Relaxed structures from a DFT study of the ligand transfer F* + Sn(acac)2 → acac* + SnF(acac), which hands acac to a top Al atom (originally bonded to 6 F) on α-AlF3(01-12) at its sixfold site

They can include metastable forms and reference structures, such as a clean host or a free molecule. Learned potentials proposed many of the starting structures, and made any amorphous part.

A slab (Al48C10F144H14O4Sn), relaxed in r2SCAN+rVV10 with the first 56 atoms held:
221
Lattice="13.872 0 0 0.5614 13.8607 0 0 0 30" pbc="T T F"
F 6.68 0.451 6
F 13.616 0.451 6.001
F 3.353 3.916 6
F 10.285 3.914 6.001
F 6.958 7.379 6.001
F 13.898 7.383 6
F 3.633 10.847 6
F 10.57 10.849 6
F 1.965 0.369 7.363
F 8.901 0.369 7.363
F 3.991 1.794 7.396
F 10.927 1.794 7.397
F 5.574 3.834 7.363
F 12.509 3.834 7.362
F 0.663 5.26 7.395
F 7.6 5.259 7.396
F 2.246 7.3 7.363
F 9.181 7.299 7.362
F 4.272 8.725 7.396
F 11.207 8.725 7.395
F 5.854 10.765 7.363
F 12.791 10.765 7.363
F 0.944 12.19 7.396
F 7.88 12.19 7.396
Al 0.153 0.141 7.579
Al 7.089 0.141 7.579
Al 3.762 3.606 7.579
Al 10.697 3.606 7.58
Al 0.434 7.072 7.579
Al 7.37 7.071 7.579
Al 4.042 10.536 7.579
Al 10.978 10.537 7.579
Al 3.605 0.18 7.966
Al 10.541 0.18 7.967
Al 0.277 3.646 7.966
Al 7.214 3.645 7.967
Al 3.886 7.111 7.966
Al 10.822 7.111 7.965
Al 0.559 10.576 7.966
Al 7.494 10.576 7.966
F 6.93 1.913 8.076
F 13.866 1.913 8.076
F 2.002 3.298 8.083
F 8.938 3.297 8.086
F 3.603 5.378 8.076
F 10.539 5.378 8.075
F 5.611 6.763 8.085
F 12.546 6.763 8.082
F 7.211 8.843 8.075
F 14.147 8.843 8.077
F 2.283 10.227 8.084
F 9.219 10.228 8.083
F 3.883 12.308 8.076
F 10.819 12.308 8.077
F 5.891 13.693 8.084
F 12.827 13.693 8.084
F 4.148 3.343 9.413
F 0.818 6.798 9.415
F 7.749 6.803 9.415
F 11.363 10.25 9.41
F 4.419 10.266 9.417
F 11.062 3.358 9.461
F 1.071 13.752 9.468
F 8.006 13.759 9.458
F 3.305 0.616 9.612
F 10.257 0.616 9.61
F 6.912 4.061 9.618
F 13.824 4.073 9.605
F 3.56 7.544 9.611
F 10.503 7.516 9.617
F 7.173 10.993 9.612
F 14.113 11.006 9.615
F 2.127 4.077 10.835
F 11.513 12.392 10.836
F 5.462 0.611 10.941
F 0.675 2.008 10.931
F 7.601 2.017 10.938
F 9.074 4.07 10.931
F 4.267 5.497 10.866
F 11.21 5.472 10.942
F 5.729 7.542 10.869
F 12.671 7.519 10.858
F 0.949 8.949 10.867
F 7.879 8.941 10.86
F 2.406 10.994 10.871
F 9.348 10.979 10.861
F 4.563 12.416 10.875
F 12.414 0.603 10.954
Al 3.878 3.753 11.12
Al 0.549 7.21 11.118
Al 7.485 7.21 11.126
Al 4.163 10.681 11.125
Al 11.098 10.666 11.117
Al 0.281 0.274 11.239
Al 7.216 0.272 11.23
Al 10.818 3.726 11.222
Al 3.744 0.294 11.341
Al 10.685 0.261 11.328
Al 0.416 3.745 11.31
Al 4.019 7.222 11.34
Al 10.955 7.202 11.349
Al 0.694 10.678 11.345
Al 7.631 10.669 11.345
Al 7.351 3.75 11.351
F 10.431 2.013 11.632
F 3.476 2.066 11.601
F 5.584 3.444 11.61
F 12.559 3.41 11.617
F 7.083 5.524 11.588
F 14.046 5.511 11.61
F 2.263 6.898 11.616
F 9.2 6.895 11.621
F 3.765 8.981 11.612
F 10.715 8.968 11.603
F 5.87 10.342 11.609
F 12.816 10.339 11.611
F 7.375 12.413 11.616
F 2.565 13.801 11.607
F 9.512 13.773 11.582
F 14.318 12.423 11.655
F 14.098 7.705 12.849
F 3.55 4.25 12.853
F 7.171 7.673 12.864
F 3.833 11.142 12.86
F 10.784 11.121 12.854
F 0.068 0.675 13.037
F 6.985 0.662 12.967
F 0.873 3.477 13.018
F 10.588 4.133 12.977
F 11.657 13.757 13.018
F 4.065 0.039 13.06
F 7.72 3.557 13.059
F 4.401 6.949 13.068
F 11.365 6.971 13.07
F 8.023 10.337 13.051
F 1.086 10.395 13.078
F 9.121 0.692 14.299
F 11.259 2.069 14.31
F 12.725 4.165 14.343
F 0.996 5.653 14.321
F 8.18 12.466 14.317
F 4.269 2.201 14.375
F 5.712 4.213 14.439
F 2.396 7.62 14.419
F 9.343 7.599 14.441
F 4.538 9.085 14.41
F 11.514 9.067 14.443
F 6.003 11.025 14.407
F 12.932 11.045 14.41
F 2.124 0.693 14.532
Al 3.992 3.924 14.486
F 7.889 5.642 14.45
Al 0.658 7.382 14.477
Al 7.591 7.366 14.506
Al 4.268 10.827 14.494
Al 11.185 10.8 14.496
F 1.237 12.508 14.513
Al 10.998 3.8 14.718
Al 0.589 3.942 14.738
Al 0.403 0.383 14.816
Al 7.372 0.371 14.758
Al 10.791 0.37 14.768
Al 3.914 0.447 14.875
Al 7.489 3.865 14.881
Al 4.164 7.35 14.899
Al 11.106 7.312 14.89
Al 0.816 10.784 14.899
Al 7.78 10.814 14.885
F 5.624 0.056 14.99
F 7.085 2.147 14.996
F 9.269 3.525 15.043
F 12.539 0.066 15.066
F 0.151 2.185 15.136
F 2.349 3.579 15.07
F 10.79 5.546 15.087
F 3.803 5.558 15.129
F 5.954 7.034 15.091
F 12.935 6.997 15.092
F 0.507 8.997 15.129
F 7.451 8.994 15.123
F 9.583 10.444 15.1
F 2.639 10.488 15.115
F 11.034 12.443 15.109
F 4.136 12.476 15.086
F 7.779 0.154 16.377
F 0.335 4.371 16.387
O 10.568 0.75 16.519
F 3.693 0.903 16.483
F 7.268 4.285 16.496
F 10.871 7.691 16.508
F 3.869 7.75 16.495
F 0.475 11.118 16.514
F 7.482 11.138 16.494
O 11.407 3.346 16.564
H 2.67 12.327 16.554
O 0.448 0.402 16.796
H 9.488 5.343 17.22
C 9.9 1.036 17.548
C 10.409 3.467 17.479
Sn 13.325 2.481 17.622
C 2.6 12.642 17.581
H 3.488 13.249 17.788
C 1.413 13.496 17.779
C 9.726 2.392 17.959
C 10.132 4.846 17.951
H 11.045 5.44 18.014
H 10.048 12.844 17.963
H 2.574 11.772 18.23
C 9.926 13.82 18.423
H 8.305 0.132 18.603
O 12.223 0.989 18.801
H 9.012 2.573 18.751
H 9.598 4.841 18.898
C 0.822 13.462 19.041
H 9.886 0.008 19.381
C 12.903 0.124 19.45
H 1.296 12.783 19.734
H 12.19 12.644 20.481
C 12.857 13.477 20.721
H 11.7 0.397 21.194
H 13.613 13.105 21.41

A slab (Al48C10F144H14O4Sn), relaxed in r2SCAN+rVV10 with the first 56 atoms held:
221
Lattice="13.872 0 0 0.5614 13.8607 0 0 0 30" pbc="T T F"
F 6.68 0.451 6
F 13.616 0.451 6.001
F 3.353 3.916 6
F 10.285 3.914 6.001
F 6.958 7.379 6.001
F 13.898 7.383 6
F 3.633 10.847 6
F 10.57 10.849 6
F 1.965 0.369 7.363
F 8.901 0.369 7.363
F 3.991 1.794 7.396
F 10.927 1.794 7.397
F 5.574 3.834 7.363
F 12.509 3.834 7.362
F 0.663 5.26 7.395
F 7.6 5.259 7.396
F 2.246 7.3 7.363
F 9.181 7.299 7.362
F 4.272 8.725 7.396
F 11.207 8.725 7.395
F 5.854 10.765 7.363
F 12.791 10.765 7.363
F 0.944 12.19 7.396
F 7.88 12.19 7.396
Al 0.153 0.141 7.579
Al 7.089 0.141 7.579
Al 3.762 3.606 7.579
Al 10.697 3.606 7.58
Al 0.434 7.072 7.579
Al 7.37 7.071 7.579
Al 4.042 10.536 7.579
Al 10.978 10.537 7.579
Al 3.605 0.18 7.966
Al 10.541 0.18 7.967
Al 0.277 3.646 7.966
Al 7.214 3.645 7.967
Al 3.886 7.111 7.966
Al 10.822 7.111 7.965
Al 0.559 10.576 7.966
Al 7.494 10.576 7.966
F 6.93 1.913 8.076
F 13.866 1.913 8.076
F 2.002 3.298 8.083
F 8.938 3.297 8.086
F 3.603 5.378 8.076
F 10.539 5.378 8.075
F 5.611 6.763 8.085
F 12.546 6.763 8.082
F 7.211 8.843 8.075
F 14.147 8.843 8.077
F 2.283 10.227 8.084
F 9.219 10.228 8.083
F 3.883 12.308 8.076
F 10.819 12.308 8.077
F 5.891 13.693 8.084
F 12.827 13.693 8.084
F 4.148 3.343 9.413
F 0.819 6.798 9.414
F 7.749 6.803 9.416
F 11.363 10.249 9.41
F 4.419 10.267 9.418
F 11.062 3.358 9.462
F 1.071 13.752 9.468
F 8.005 13.759 9.458
F 3.305 0.616 9.612
F 10.255 0.617 9.61
F 6.914 4.059 9.619
F 13.824 4.074 9.604
F 3.56 7.544 9.611
F 10.502 7.516 9.616
F 7.173 10.992 9.612
F 14.113 11.007 9.615
F 2.128 4.079 10.835
F 11.511 12.391 10.834
F 5.461 0.611 10.94
F 0.675 2.009 10.928
F 7.602 2.017 10.941
F 9.075 4.07 10.934
F 4.267 5.497 10.867
F 11.21 5.471 10.941
F 5.728 7.542 10.87
F 12.671 7.519 10.855
F 7.878 8.94 10.862
F 0.949 8.95 10.866
F 2.406 10.995 10.871
F 9.347 10.978 10.861
F 4.563 12.417 10.875
F 12.414 0.603 10.951
Al 3.879 3.753 11.12
Al 0.548 7.211 11.117
Al 7.484 7.209 11.127
Al 4.162 10.682 11.126
Al 11.098 10.665 11.116
Al 0.28 0.275 11.239
Al 7.216 0.272 11.229
Al 10.818 3.725 11.224
Al 3.743 0.295 11.342
Al 10.684 0.26 11.326
Al 0.417 3.746 11.308
Al 4.019 7.223 11.341
Al 10.955 7.202 11.347
Al 0.694 10.679 11.345
Al 7.631 10.669 11.346
Al 7.351 3.75 11.355
F 10.432 2.012 11.632
F 3.475 2.066 11.601
F 5.585 3.444 11.611
F 12.56 3.41 11.616
F 7.083 5.524 11.588
F 14.046 5.512 11.608
F 2.262 6.899 11.615
F 9.2 6.894 11.62
F 3.764 8.982 11.612
F 10.716 8.967 11.602
F 5.869 10.342 11.609
F 12.816 10.339 11.61
F 7.375 12.412 11.615
F 2.564 13.801 11.606
F 9.511 13.772 11.581
F 14.317 12.424 11.655
F 14.096 7.708 12.847
F 3.554 4.25 12.854
F 7.17 7.67 12.866
F 3.833 11.142 12.862
F 10.783 11.118 12.853
F 0.067 0.678 13.036
F 6.981 0.66 12.966
F 0.874 3.478 13.015
F 10.591 4.129 12.98
F 11.658 13.756 13.015
F 4.063 0.04 13.061
F 7.719 3.561 13.063
F 4.399 6.95 13.069
F 11.37 6.97 13.066
F 8.019 10.337 13.052
F 1.087 10.396 13.078
F 9.12 0.689 14.293
F 11.262 2.068 14.313
F 12.725 4.166 14.345
F 0.995 5.657 14.312
F 8.177 12.465 14.317
F 4.269 2.202 14.38
F 2.394 7.622 14.42
F 9.344 7.6 14.425
F 4.535 9.086 14.41
F 11.516 9.066 14.448
F 6.001 11.024 14.414
F 12.931 11.046 14.405
F 2.123 0.696 14.532
Al 3.995 3.925 14.489
F 5.714 4.213 14.451
F 7.89 5.641 14.462
Al 0.656 7.385 14.475
Al 7.592 7.364 14.509
Al 4.265 10.828 14.496
Al 11.185 10.799 14.494
F 1.236 12.511 14.514
Al 11 3.795 14.725
Al 0.591 3.945 14.732
Al 0.401 0.387 14.817
Al 7.37 0.37 14.754
Al 10.79 0.368 14.762
Al 3.911 0.447 14.877
Al 7.494 3.864 14.892
Al 11.104 7.31 14.881
Al 4.163 7.351 14.899
Al 0.815 10.787 14.899
Al 7.78 10.813 14.887
F 5.622 0.056 14.99
F 7.087 2.145 14.994
F 9.274 3.521 15.045
F 12.538 0.064 15.061
F 0.151 2.192 15.134
F 2.349 3.582 15.068
F 10.789 5.543 15.082
F 3.801 5.56 15.129
F 5.952 7.035 15.09
F 12.933 6.998 15.091
F 0.505 8.999 15.128
F 7.454 8.992 15.126
F 9.583 10.442 15.098
F 2.637 10.49 15.118
F 11.033 12.441 15.105
F 4.132 12.476 15.089
F 7.775 0.154 16.374
F 0.339 4.385 16.38
O 10.559 0.742 16.511
F 3.689 0.898 16.487
F 7.274 4.272 16.51
F 10.855 7.673 16.501
F 3.869 7.752 16.496
F 0.469 11.119 16.512
F 7.488 11.136 16.497
O 11.422 3.345 16.583
H 2.665 12.339 16.566
O 0.441 0.414 16.792
H 10.197 5.577 17.323
C 9.869 1.035 17.522
C 10.416 3.456 17.496
Sn 13.344 2.513 17.624
C 2.58 12.648 17.594
H 3.468 13.248 17.819
C 1.396 13.509 17.78
C 9.678 2.394 17.915
H 10.024 12.847 17.956
C 10.251 4.805 18.091
H 2.538 11.775 18.238
C 9.911 13.825 18.415
H 8.295 0.139 18.621
H 8.945 2.58 18.689
H 9.37 4.856 18.725
H 11.142 5.049 18.683
O 12.211 1.036 18.789
C 0.796 13.488 19.039
H 9.895 0.017 19.359
C 12.882 0.167 19.443
H 1.261 12.809 19.739
H 12.192 12.676 20.492
C 12.832 13.535 20.718
H 11.651 0.45 21.166
H 13.59 13.2 21.423

A slab (Al48C10F144H14O4Sn), relaxed in r2SCAN+rVV10 with the first 56 atoms held:
221
Lattice="13.872 0 0 0.5614 13.8607 0 0 0 30" pbc="T T F"
F 6.68 0.451 6
F 13.616 0.451 6.001
F 3.353 3.916 6
F 10.285 3.914 6.001
F 6.958 7.379 6.001
F 13.898 7.383 6
F 3.633 10.847 6
F 10.57 10.849 6
F 1.965 0.369 7.363
F 8.901 0.369 7.363
F 3.991 1.794 7.396
F 10.927 1.794 7.397
F 5.574 3.834 7.363
F 12.509 3.834 7.362
F 0.663 5.26 7.395
F 7.6 5.259 7.396
F 2.246 7.3 7.363
F 9.181 7.299 7.362
F 4.272 8.725 7.396
F 11.207 8.725 7.395
F 5.854 10.765 7.363
F 12.791 10.765 7.363
F 0.944 12.19 7.396
F 7.88 12.19 7.396
Al 0.153 0.141 7.579
Al 7.089 0.141 7.579
Al 3.762 3.606 7.579
Al 10.697 3.606 7.58
Al 0.434 7.072 7.579
Al 7.37 7.071 7.579
Al 4.042 10.536 7.579
Al 10.978 10.537 7.579
Al 3.605 0.18 7.966
Al 10.541 0.18 7.967
Al 0.277 3.646 7.966
Al 7.214 3.645 7.967
Al 3.886 7.111 7.966
Al 10.822 7.111 7.965
Al 0.559 10.576 7.966
Al 7.494 10.576 7.966
F 6.93 1.913 8.076
F 13.866 1.913 8.076
F 2.002 3.298 8.083
F 8.938 3.297 8.086
F 3.603 5.378 8.076
F 10.539 5.378 8.075
F 5.611 6.763 8.085
F 12.546 6.763 8.082
F 7.211 8.843 8.075
F 14.147 8.843 8.077
F 2.283 10.227 8.084
F 9.219 10.228 8.083
F 3.883 12.308 8.076
F 10.819 12.308 8.077
F 5.891 13.693 8.084
F 12.827 13.693 8.084
F 4.137 3.341 9.423
F 11.083 3.324 9.407
F 0.817 6.797 9.418
F 7.746 6.811 9.413
F 4.43 10.268 9.415
F 1.103 13.731 9.411
F 11.328 10.29 9.485
F 8.001 13.772 9.481
F 3.307 0.622 9.612
F 10.208 0.594 9.606
F 6.886 4.043 9.617
F 13.827 4.076 9.612
F 3.556 7.541 9.609
F 10.498 7.541 9.606
F 7.229 10.984 9.631
F 14.128 11.004 9.614
F 12.389 0.589 10.822
F 9.056 4.058 10.842
F 11.205 5.468 10.845
F 12.674 7.517 10.848
F 0.658 2.022 10.871
F 2.117 4.069 10.87
F 4.262 5.489 10.87
F 5.725 7.541 10.852
F 0.97 8.942 10.871
F 7.901 8.946 10.909
F 2.426 11.003 10.868
F 4.563 12.422 10.865
F 11.504 12.391 10.945
F 5.461 0.622 10.951
F 7.591 2.017 11.002
F 9.368 10.991 11.019
Al 0.264 0.276 11.117
Al 10.806 3.733 11.11
Al 3.872 3.75 11.134
Al 0.549 7.211 11.127
Al 7.481 7.216 11.125
Al 4.177 10.679 11.125
Al 3.742 0.292 11.341
Al 7.205 0.268 11.263
Al 10.673 0.267 11.31
Al 0.406 3.749 11.343
Al 7.341 3.759 11.349
Al 4.015 7.22 11.337
Al 10.955 7.196 11.322
Al 0.715 10.674 11.342
Al 11.119 10.655 11.275
Al 7.645 10.673 11.394
F 10.434 2.037 11.589
F 3.478 2.058 11.616
F 5.583 3.447 11.631
F 12.524 3.425 11.608
F 7.078 5.525 11.578
F 14.034 5.512 11.617
F 2.261 6.889 11.614
F 9.198 6.861 11.586
F 10.722 8.933 11.646
F 3.769 8.981 11.608
F 5.883 10.336 11.603
F 12.86 10.316 11.622
F 7.36 12.417 11.635
F 14.328 12.439 11.613
F 2.544 13.826 11.59
F 9.505 13.8 11.623
F 13.79 0.759 12.842
F 10.486 4.191 12.845
F 3.538 4.229 12.869
F 7.124 7.662 12.859
F 14.092 7.683 12.867
F 3.901 11.153 12.86
F 11.122 0.041 13.012
F 6.952 0.601 13.03
F 11.388 6.866 13.021
F 10.929 11.025 13.043
F 4.115 0.025 13.055
F 0.787 3.478 13.071
F 7.767 3.616 13.062
F 4.392 6.925 13.057
F 1.151 10.402 13.056
F 7.962 10.41 13.137
F 9.319 7.605 14.167
F 2.09 0.706 14.257
F 4.57 9.069 14.337
F 9.073 0.688 14.372
F 11.202 2.152 14.43
F 12.64 4.095 14.421
F 5.698 4.205 14.399
F 0.9 5.618 14.419
F 2.373 7.566 14.416
F 11.546 8.992 14.407
F 13.047 11.061 14.412
F 1.259 12.573 14.409
Al 0.367 0.437 14.477
F 4.246 2.191 14.473
Al 3.962 3.928 14.51
Al 10.891 3.884 14.486
F 7.908 5.656 14.522
Al 0.619 7.357 14.512
Al 7.596 7.383 14.495
Al 4.29 10.808 14.505
F 6.018 11.025 14.588
F 8.165 12.528 14.593
Al 3.815 0.403 14.848
Al 7.334 0.416 14.848
Al 10.81 0.4 14.753
Al 11.033 7.316 14.797
F 7.085 2.177 14.933
Al 0.535 3.87 14.905
Al 7.469 3.911 14.883
Al 4.158 7.354 14.879
Al 11.337 10.718 14.863
Al 0.89 10.805 14.877
Al 7.824 10.789 14.999
F 5.573 0.107 15.113
F 12.604 0.119 15.053
F 0.245 2.065 15.137
F 2.334 3.597 15.102
F 9.282 3.552 15.109
F 10.758 5.521 15.063
F 5.955 7.038 15.068
F 12.861 7.01 15.12
F 0.521 8.995 15.144
F 2.675 10.435 15.059
F 9.588 10.452 15.122
F 4.071 12.46 15.072
F 11.055 12.518 15.052
F 3.821 5.562 15.15
F 7.499 8.97 15.195
F 10.466 7.619 16.344
F 3.311 0.748 16.414
F 10.483 0.753 16.417
F 7.17 4.212 16.505
F 0.237 4.274 16.498
F 3.885 7.81 16.461
F 0.763 11.227 16.491
H 5.533 2.045 16.645
O 11.757 10.601 16.644
F 7.564 11.11 16.625
O 7.764 0.477 16.715
H 12.84 8.216 17.08
H 5.231 0.615 17.599
C 7.247 1.241 17.641
C 5.792 1.549 17.574
C 12.301 10.165 17.736
Sn 10.395 12.93 17.706
O 12.555 13.133 17.797
C 12.425 8.697 17.961
H 11.438 8.26 18.102
H 5.476 2.177 18.401
C 13.168 12.338 18.573
H 1.341 12.788 18.603
C 7.922 1.802 18.726
C 12.828 10.983 18.733
H 13.055 8.485 18.82
O 10.018 0.696 19.075
H 7.331 2.553 19.229
C 9.195 1.641 19.291
C 14.362 12.884 19.284
H 13.66 0.079 19.509
H 13.321 10.463 19.54
H 10.61 3.048 19.984
H 0.723 12.32 20.186
C 9.652 2.638 20.312
H 8.943 3.448 20.46
H 9.837 2.127 21.259

A slab (Al48C5F143H7O2), relaxed in r2SCAN+rVV10 with the first 56 atoms held:
205
Lattice="13.872 0 0 0.5614 13.8607 0 0 0 30" pbc="T T F"
F 6.68 0.451 6
F 13.616 0.451 6.001
F 3.353 3.916 6
F 10.285 3.914 6.001
F 6.958 7.379 6.001
F 13.898 7.383 6
F 3.633 10.847 6
F 10.57 10.849 6
F 1.965 0.369 7.363
F 8.901 0.369 7.363
F 3.991 1.794 7.396
F 10.927 1.794 7.397
F 5.574 3.834 7.363
F 12.509 3.834 7.362
F 0.663 5.26 7.395
F 7.6 5.259 7.396
F 2.246 7.3 7.363
F 9.181 7.299 7.362
F 4.272 8.725 7.396
F 11.207 8.725 7.395
F 5.854 10.765 7.363
F 12.791 10.765 7.363
F 0.944 12.19 7.396
F 7.88 12.19 7.396
Al 0.153 0.141 7.579
Al 7.089 0.141 7.579
Al 3.762 3.606 7.579
Al 10.697 3.606 7.58
Al 0.434 7.072 7.579
Al 7.37 7.071 7.579
Al 4.042 10.536 7.579
Al 10.978 10.537 7.579
Al 3.605 0.18 7.966
Al 10.541 0.18 7.967
Al 0.277 3.646 7.966
Al 7.214 3.645 7.967
Al 3.886 7.111 7.966
Al 10.822 7.111 7.965
Al 0.559 10.576 7.966
Al 7.494 10.576 7.966
F 6.93 1.913 8.076
F 13.866 1.913 8.076
F 2.002 3.298 8.083
F 8.938 3.297 8.086
F 3.603 5.378 8.076
F 10.539 5.378 8.075
F 5.611 6.763 8.085
F 12.546 6.763 8.082
F 7.211 8.843 8.075
F 14.147 8.843 8.077
F 2.283 10.227 8.084
F 9.219 10.228 8.083
F 3.883 12.308 8.076
F 10.819 12.308 8.077
F 5.891 13.693 8.084
F 12.827 13.693 8.084
F 4.138 3.341 9.424
F 11.074 3.358 9.415
F 0.81 6.794 9.423
F 7.742 6.809 9.427
F 4.424 10.27 9.419
F 1.1 13.729 9.416
F 8.029 13.747 9.433
F 11.341 10.309 9.458
F 3.297 0.609 9.616
F 10.219 0.551 9.62
F 6.896 4.074 9.614
F 13.829 4.069 9.613
F 3.572 7.534 9.616
F 10.51 7.487 9.62
F 7.198 11.008 9.616
F 14.126 11.003 9.611
F 5.459 0.613 10.896
F 12.392 0.594 10.853
F 0.667 2.009 10.872
F 7.601 2.031 10.888
F 2.121 4.058 10.869
F 9.055 4.102 10.891
F 4.27 5.484 10.888
F 11.217 5.465 10.935
F 5.733 7.537 10.889
F 12.671 7.501 10.891
F 0.963 8.93 10.869
F 7.885 8.953 10.886
F 2.415 10.994 10.862
F 9.353 11.008 10.934
F 4.558 12.42 10.881
F 11.496 12.412 11.05
Al 0.269 0.267 11.127
Al 3.872 3.745 11.138
Al 10.807 3.741 11.135
Al 0.551 7.198 11.139
Al 7.488 7.217 11.145
Al 4.163 10.676 11.133
Al 7.213 0.289 11.152
Al 11.103 10.645 11.225
Al 0.408 3.735 11.343
Al 0.704 10.662 11.341
Al 3.744 0.285 11.353
Al 10.678 0.3 11.357
Al 7.341 3.761 11.35
Al 4.02 7.215 11.354
Al 10.954 7.192 11.373
Al 7.636 10.688 11.356
F 10.378 2.064 11.519
F 3.486 2.047 11.618
F 5.586 3.428 11.614
F 12.527 3.398 11.603
F 7.077 5.52 11.617
F 14.041 5.495 11.621
F 2.268 6.88 11.617
F 9.195 6.866 11.623
F 10.693 8.925 11.575
F 3.771 8.977 11.616
F 12.844 10.307 11.59
F 5.875 10.359 11.596
F 14.325 12.431 11.612
F 7.375 12.457 11.616
F 2.55 13.819 11.611
F 9.488 13.838 11.65
F 13.828 0.741 12.86
F 6.921 0.771 12.896
F 10.503 4.094 12.913
F 3.542 4.209 12.877
F 7.189 7.688 12.886
F 14.11 7.661 12.879
F 3.854 11.146 12.868
F 1.129 10.378 13.048
F 10.847 10.885 12.962
F 4.133 0.023 13.077
F 11.102 0.338 13.079
F 0.804 3.455 13.064
F 7.716 3.489 13.073
F 4.403 6.94 13.078
F 11.317 6.927 13.107
F 7.967 10.422 13.074
F 12.992 11.047 14.347
F 2.111 0.652 14.402
F 4.244 2.16 14.437
F 5.688 4.133 14.402
F 12.638 4.054 14.36
F 0.92 5.592 14.423
F 7.842 5.63 14.399
F 2.383 7.554 14.425
F 4.541 9.077 14.413
F 5.988 11.056 14.431
F 1.248 12.536 14.381
F 8.141 12.589 14.416
Al 0.375 0.398 14.497
Al 3.948 3.894 14.525
Al 0.64 7.34 14.526
Al 7.572 7.372 14.541
F 9.319 7.56 14.524
F 11.507 9.022 14.525
Al 4.254 10.818 14.517
Al 7.289 0.452 14.553
F 9.033 0.755 14.62
Al 10.895 3.874 14.579
F 10.922 12.54 14.607
Al 11.237 10.792 14.758
Al 10.804 0.336 14.925
Al 3.864 0.403 14.916
F 11.174 2.151 14.87
Al 0.522 3.846 14.891
Al 7.442 3.901 14.9
Al 4.149 7.336 14.915
Al 0.824 10.789 14.871
Al 7.764 10.819 14.909
Al 11.1 7.332 14.974
F 5.661 0.113 15.122
F 12.623 0.05 15.093
F 0.225 2.036 15.121
F 7.103 2.109 15.136
F 2.322 3.561 15.112
F 9.235 3.595 15.104
F 3.824 5.533 15.144
F 5.944 7.023 15.109
F 12.908 6.989 15.134
F 0.52 8.987 15.136
F 7.41 9.011 15.142
F 2.632 10.477 15.083
F 9.499 10.463 15.053
F 4.11 12.467 15.126
F 10.805 5.508 15.169
F 3.55 0.809 16.5
F 0.173 4.225 16.477
F 7.157 4.319 16.489
F 3.855 7.752 16.5
O 11.538 11.018 16.499
F 0.609 11.226 16.472
F 7.46 11.256 16.491
F 10.835 7.632 16.595
O 10.573 0.191 16.666
C 11.939 11.239 17.677
C 11.704 13.78 17.798
H 12.074 1.799 18.112
H 11.761 9.186 18.184
H 13.4 9.842 18.206
C 12.033 12.52 18.271
C 12.359 10.05 18.472
C 11.408 1.118 18.652
H 10.472 1.658 18.816
H 12.443 12.511 19.271
H 12.308 10.227 19.544
H 11.857 0.868 19.609
